When Ba2 Bi2 Mg2 Sb1 in C2/m, monoclinic is calculated with r2SCAN+rVV10, the number of electrons in occupied 5s states per Sb atom is 1.8, the centre of gravity of the occupied Sb 5s states with respect to the top of the valence band is -8.55 eV, the number of electrons in occupied 5p states per Sb atom is 4.9 and the centre of gravity of the occupied Sb 5p states with respect to the top of the valence band is -1.53 eV.

We ran r2SCAN on Co1 Fe1 La6 Mg2 in R3m, rhombohedral and found that its number of electrons in occupied 5d states per La atom is 2.4, its band center ε_5d − EF of occupied La states is -1.52 eV, its number of electrons in occupied 4f states per La atom is 0.2, its band center ε_4f − EF of occupied La states is -1.32 eV, its number of electrons in occupied 3d states per Fe atom is 7.0 and its band center ε_3d − EF of occupied Fe states is -1.88 eV.

We ran r2SCAN on double perovskite Sr2ZnUO6 and found that its number of electrons in occupied 2p states per O atom is 4.9 and its centre of gravity of the occupied O 2p states with respect to the top of the valence band is -2.21 eV.

When Ga1 N1 Y2 Zr1 in P4/mmm, tetragonal is calculated with r2SCAN, the number of electrons in occupied 4p states per Ga atom is 2.5, the band center ε_4p − EF of occupied Ga states is -1.97 eV, the number of electrons in occupied 2p states per N atom is 4.1 and the band center ε_2p − EF of occupied N states is -4.45 eV.